Calculated properties

An O atom (neighbours Ga at 1.83 Å (which has 4 O), In at 2.20 Å (5 O), In at 2.26 Å (6 O), In at 2.42 Å (6 O); 3.34 Å from the defect) at an O vacancy (charge +1; the missing O was bonded to 2 In and 1 Ga; nearest metals In at 2.0 Å, Ga at 2.0 Å, In at 2.1 Å, Ga at 3.3 Å and Zn at 3.5 Å) in a-InGaZnO4 model prepared by cooling at 3 K/ps was studied in HSE06 on r²SCAN geometries (remark: not checked against measurements; a learned potential made the glass; it may ionize in a larger cell; this form is never the stable one in HSE06), where its ¹⁷O isotropic hfcc equals -52.4 MHz, its ¹⁷O HFC tensor principal value of least magnitude equals -43.4 MHz, its principal ¹⁷O HFCC (middle in magnitude) equals -43.8 MHz and its largest-magnitude ¹⁷O A-tensor principal component equals -70.2 MHz.